Simulation summary

isolated neutral Se–Au atom pair, lowest electronic state found, the interaction energy over the bare nuclei's repulsion by scalar-relativistic r2SCAN (remark: not checked against measurements) → V(r)/[Z₁Z₂e²/(4πε₀r)] at a separation of 0.35 Å 0.0833, V(r)/[Z₁Z₂e²/(4πε₀r)] at a separation of 0.4 Å 0.0655, V(r)/[Z₁Z₂e²/(4πε₀r)] at a separation of 0.45 Å 0.0520, V(r)/[Z₁Z₂e²/(4πε₀r)] at a separation of 0.5 Å 0.0412, V(r)/[Z₁Z₂e²/(4πε₀r)] at a separation of 0.6 Å 0.0260, V(r)/[Z₁Z₂e²/(4πε₀r)] at a separation of 0.7 Å 0.0173
isolated neutral Cl–As atom pair, lowest electronic state found, the interaction energy over the bare nuclei's repulsion by scalar-relativistic r2SCAN (remark: not checked against measurements) → V(r)/[Z₁Z₂e²/(4πε₀r)] at a separation of 1.8 Å -0.000365, V(r)/[Z₁Z₂e²/(4πε₀r)] at a separation of 2 Å -0.000770